Compound & Symmetry & System & Functional & Result \\
\hline
infinite-layer SrFeO2 & P4/mmm & - & PBEsol+DMFT at 600 K & proportion of the DMFT states at the poorer bandgap edge belonging to one kind of magnetic ion 71 % \\
triclinic As$_{3}$BaSr$_{5}$ & P$\bar{1}$ & - & DFT-r2SCAN & average volume per atom 36.0 A^3/atom \\
PdTe4 & Pmna & - & r²SCAN+rVV10 & average volume per atom 28.1 A^3/atom \\
orthorhombic Co$_{2}$H$_{6}$Ti & Immm & - & DFT-r2SCAN & bulk elastic modulus 99 GPa \\
(111)-oriented tetragonal C$_{3}$Mo$_{2}$Ta$_{2}$ surface & P4/nmm & - & DFT-r2SCAN & work function Φ 3.74 eV \\
orthorhombic FeGeNi & Cmcm & - & DFT-r2SCAN & enthalpy of formation -0.13 eV per atom \\
trigonal Bi$_{2}$Mn$_{2}$Pd & P3m1 & - & r²SCAN+rVV10 & net magnetic moment μ 0.77 Bohr magnetons per atom \\
LiCN & Cmcm & (111) surface & DFT-r2SCAN & surface energy 0.47 J/m^2 \\
orthorhombic AuO$_{2}$PSr$_{3}$ & Pbcm & - & DFT-r2SCAN & net magnetic moment μ 0.00 Bohr magnetons per atom \\
hexagonal B$_{4}$MgW & P6/mmm & - & DFT-r2SCAN & average volume per atom 9.0 A^3/atom \\
Mg5Be7As8 & P21/m & - & r²SCAN+rVV10 & net magnetic moment μ 0.00 Bohr magnetons per atom \\
hexagonal CRu$_{4}$ & P6$_{3}$/mmc & - & DFT-r2SCAN & net magnetic moment μ 0.00 Bohr magnetons per atom \\
trigonal K$_{4}$LiN$_{3}$Sn$_{2}$ & P31m & - & DFT-r2SCAN & ρ 3.59 g/cm3; E$_{hull}$ (compound itself excluded from the hull) 271 meV atom⁻¹; cohesive energy E$_{c}$ 2.61 eV per atom \\
orthorhombic GeMgP$_{4}$Sr$_{3}$ & P2$_{1}$2$_{1}$2$_{1}$ & - & DFT-r2SCAN & ρ 3.43 g/cm3; E$_{hull}$ (compound itself excluded from the hull) 73 meV atom⁻¹; cohesive energy E$_{c}$ 3.73 eV per atom \\
monoclinic Sc$_{3}$Se$_{5}$ & P2 & non-spin-polarized & r²SCAN+rVV10 & ρ 4.54 g/cm3; cohesive energy E$_{c}$ 5.07 eV per atom \\
KTaS4 & P31 & - & DFT-r2SCAN & average volume per atom 36.8 A^3/atom \\